DFT results

HISS run on a Si vacancy near the interface of pseudomorphic Si0.75Ge0.25 on Si(001), 4.8 Å into the Si0.75Ge0.25 from interface 1, at a site bonded to 4 Si (remark: one site in one model; shallow levels aren't counted; the defect moves or rebonds away from this site; a nearby site is lower; a lower state of another sort isn't counted; includes a wider rearrangement of the stack) finished: stable charge state at the VBM of Si₀.₇₅Ge₀.₂₅ = 1 e, most stable defect charge when the Fermi energy is at the bottom of the Si₀.₇₅Ge₀.₂₅ conduction band = -2 e
r²SCAN run on alpha-quartz SiO₂ (P3₂21, #154), pair made of hydrogen in an interstitial position and nitrogen replacing oxygen, C1 geometry, q = 0 finished: length of the defect's H-N bond = 1.016 Å, d(H···O) from the defect H to the closest acceptor it faces = 2.391 Å, total spin moment m_spin = 0 μB
rev-vdW-DF2 run on AlN(10-10), with one NH2 on each top Al and one H on each top N, band of the rock of CH3 bonded to C (mixed with the rock of CH3 bonded to N; the highest in wavenumber of 3 such; 3 modes per cell) at the reacting site after the step N-H* + Hf(NEtMe)4 → N-Hf(NEtMe)3* + HNEtMe, 0.9 nm² cell (remark: not checked against measurements; the product may have lower forms) finished: IIR per cell (E ⊥ surface) = 2.3 km/mol
HSE06-D3(BJ)//r²SCAN+rVV10 run on clean Ge(111)-(2×2) adatom reconstruction, reaction AsH3(g) → AsH2* + H* (dissociative adsorption; AsH2 goes to the Ge adatom and H to the Ge rest atom) at an adatom and the nearest rest atom (bare Ge and bare Ge), slab model with a 1.66 nm² lateral cell (remark: r2SCAN+rVV10 missed its lab check on barriers) finished: activation energy from the adsorbed state = 0.39 eV, ETS relative to separated reactants = -0.01 eV, reverse barrier = 1.26 eV, maximum uphill energy along the reaction pathway, from any state to any later one = 0.39 eV
LAK on r²SCAN geometries run on InGaZnO₄ with an amorphous structure, O vacancy (charge +1; the missing O was bonded to 3 In and 1 Ga; nearest metals In at 2.0 Å, In at 2.1 Å, In at 2.4 Å, Ga at 2.4 Å and Ga at 2.9 Å) (remark: not checked against measurements; a learned potential made the glass; this form is never the stable one in HSE06) finished: standard deviation of the full EPR spectrum due to In, Ga and H hyperfine splittings = 470.8 mT, rms EPR linewidth ΔB_rms (whole pattern, In, Ga and H hyperfine structure, top-contributing nucleus left out) = 33.1 mT, normalized participation ratio of the spin density (~170-atom cell) = 0.039
PBEsol ΔSCF on r²SCAN+rVV10 geometries run on Mo(110), with half a layer of O in threefold hollows (2×1), surface Mo atom (bonded to 2 O, H and 10 Mo, and to C of the adsorbate; 1.1 Å below the adsorbate-free surface's top heavy atom) beside intact adsorbed MgCp2, coverage 0.89 per nm² (remark: its lab check passed, but had no case like this; partly dissociated, with a bond stretched by over 18%) finished: Mo 3d5/2 binding energy (referenced to the Fermi level, calibrated to one measured line) = 228.33 eV, Mo 3d5/2 BE shift from the substrate signal = 0.43 eV
r²SCAN+rVV10//rev-vdW-DF2 run on Langmuir–Hinshelwood step cyclo[C(C(C)(CH))CCC(CH₃)(O)CHCH](a) + O(a) → cyclo[C(C(C)₂)CCC(CH₃)(O)CHCH](a) + OH(a) over Ru(101̄1) (remark: not checked against measurements) finished: energy change of the surface reaction, each species adsorbed on its own = 0.75 eV
PBE0-D3(BJ)//ωB97X-D3(BJ) run on NCC + CH dissociation channel of the isolated HC₃N molecule, parent molecule: cyanoacetylene (remark: not checked against measurements) finished: bond cleavage energy at 0 K = 9.32 eV